Simulation summary

formula; symmetry; case; theory; remark; result
NbRh; Pmma; -; rVV10; -; density of states within about 0.4 eV of the Fermi level 0.899 states/eV per atom
SrLiCuO2; P-4m2; -; PBEsol+D3(BJ); -; theoretical band gap 1.83 eV
Mn2IrN; P-6m2; (11-20)-oriented surface, 4.0 Å film; MACE-MPA-0 (machine-learned potential); -; surface energy 2.36 J/m2
IrRh4In5; P4/mmm; -; TM; doubtful: it includes the strain energy of another functional's geometry; energy of formation -0.45 eV/atom
AgFeI4; I-4; neutral iron vacancy (VFe), 30-atom cell; revM06; not the ground state; "net spin moment of the cell 19 μB; largest spin moment on one atom 3.951 μB"
InFeIr2O7; Imma; -; DFT-LDA; not the ground state; net moment 0.31 μB/atom
CdHg2S2Se; Cmc2_1; (010)-oriented surface, 10.9 Å film; Stillinger-Weber (force field); -; surface energy 0.61 J/m2
Pb3Zr2TiO9; P3m1; neutral oxygen vacancy (VO) (next to 1 Ti and 1 Zr), 30-atom cell, from the pure elements; HSE; doubtful: it includes the strain energy of another functional's geometry; defect formation energy 4.85 eV
Cr3Si-type Nb3Al; -; tungsten on the aluminum site (WAl), 1 in 8; OFR2; doubtful: it includes the strain energy of another functional's geometry; substitution energy 0.19 eV
Hf4TiN5; I4/m; -; vdW-DF3-opt2; doubtful: it includes the strain energy of another functional's geometry; energy of formation -1.97 eV/atom
CaC6; R-3m; lanthanum on the calcium site (LaCa), 1 in 8; vdW-DF2; doubtful: it includes the strain energy of another functional's geometry; substitution energy 0.02 eV
Y5ScCu4; P4/mmm; (110)-oriented surface, 9.7 Å film; HSE; doubtful: it includes the strain energy of another functional's geometry; surface energy 1.07 J/m2
Na2AcBiSe4; P2/m; barium on the actinium site (BaAc), 1 in 4; r²SCAN; -; "lattice constant a 7.437 Å; lattice constant b 4.367 Å; lattice constant c 7.540 Å; mean distance from the doped site to its 6 nearest neighbours 3.192 Å; change in volume per atom 0.169 %"
RhPt; P4/nmm; -; r²SCAN; -; "density of states within about 0.2 eV of the Fermi level 1.462 states/eV per atom; mean Fermi velocity 3.725 10⁵ m/s"
Ir4MgCd2Si; Amm2; -; r2SCAN+SOC; doubtful: it includes the strain energy of another functional's geometry; energy of formation -0.13 eV/atom
Sr2ZrSnO6; P2_1/c; bismuth on the tin site (BiSn), 1 in 4; HSE; -; "theoretical widest gap near the Fermi level 2.282 eV; theoretical gap between filled and empty levels 0.000 eV"